We ran DFT-r2SCAN on Nb$_{i}$ migration in Pd$_{2}$Si (P$\bar{6}$2m, No. 189) and found that its QTAIM charge of Nb in the ground-state configuration is 1.22 e, its Nb magnetic moment in the lowest-energy configuration is 0 Bohr magnetons, its relaxation volume in the lowest-energy state is 21.0 Å3, its nearest niobium-palladium separation in the lowest-energy state is 2.53 Å and its nearest niobium-silicon separation in the lowest-energy state is 2.57 Å.
We ran DFT-r2SCAN on Ga on Zr's site next to Nb on Zr's site in monoclinic ZrO2 (P21/c) (charge 0, atom: Nb with 7 O at 1.93 to 2.33 Å, part of the defect) and found that its Nb Bader charge q (ground state) is 2.82 e.
When interstitial Nb in amorphous Ni$_{60}$Nb$_{40}$ (relaxation started from the biggest holes in the network, averaged over sites) is calculated with DFT-r2SCAN (remark: a learned potential made the glass), the Bader charge of Nb at the transition state of the easiest hop is 0.61 e, the volume of the Bader basin of Nb at the easiest hop's saddle is 15.0 Å3, the magnetic moment of Nb at the easiest hop's saddle is 0 Bohr magnetons and the closest-atom distance from Nb at the transition state of the lowest-barrier diffusion hop is 2.40 Å.
When Cl on S's site next to Nb on W's site in 2H-WS2 (P63/mmc) (2H polytype, at the measured lattice, charge 0, atom: Nb with 5 S at 2.43 to 2.44 Å and 1 Cl at 2.50 Å, part of the defect) is calculated with DFT-r2SCAN, the Nb Bader charge q (ground state) is 1.60 e.